DFT results

CoAg (space group R-3m) by PBE → volume per atom 14.6 Å³ per atom
AuC6 (space group P6/mmm), 6 GPa by PBEsol → DOS near E_F (about ±0.2 eV) 0.130 states/eV per atom